Q: What does r2SCAN+SOC give for Al₅Ta (P4/mmm, no. 123)?
A: The density of states within about 0.2 eV of the Fermi level is 0.542 states/eV per atom.